Computed values

Within hybrid DFT (HSE06), an interstitial Li atom (Li_i) in ordered GeSe0.25S0.75 (space group No. 2) (ordered compound, μi set to the pure elements) (remark: a lower state may be missing; not checked against measurements) is found to have an energy of defect formation with the Fermi level at the gap centre of -0.78 eV, a defect charge state q (EF at midgap) of 1 e and a formation energy at the VBM for charge state +1 of -1.60 eV.